{"compound": "Zn(0001) surface", "method": "r²SCAN+rVV10", "d-band centroid of outermost-layer Zn measured from the Fermi level [eV]": -7.55}